Task: estimate the DFT-HSE06 result for interstitial Cl near the interface of amorphous SiO2 on amorphous InGaZnO4 (0.1 Å into the amorphous InGaZnO4 from interface 2, bonded to 1 O at charge +1, bonded to 1 In + 1 Si at charge -1) (remark: one site in one model; a metastable level; the glass itself may hold the carrier; this method missed its lab check).
Answer: E(0/-1) − E_V, with E_V of amorphous SiO2 2.14 eV and (0/-1) charge transition level below the CBM of amorphous SiO2 5.33 eV